Computed values

| formula | space group | theory | volume [Å³/atom] |
|---|---|---|---|
| KCdPO4 | I-4 | r2SCAN meta-GGA | 16 |
| intermetallic SrThIr | Cmcm, orthorhombic | r²SCAN+rVV10 | 32 |
| sodium lead mercury chloride (Na$_2$PbHg$_3$Cl$_{12}$) | P2/m, monoclinic | HSE06+D3 | 27 |
| HfPoS | Pnma, orthorhombic | r2SCAN meta-GGA | 29 |